Calculations on monoclinic GeTeSe (space group P2₁/c) with rev-vdW-DF2 yield a mean distance from Te to its 2 nearest neighbours of 2.630 Å.